With rev-vdW-DF2, we obtain for Cr3TeSe8 (P-3m1) (remark: doubtful: the cell and its end members may not have kept one structure) a mixing energy relative to TeSe2 and CrSe2 in the P-3m1 structure of 29.84 meV atom⁻¹.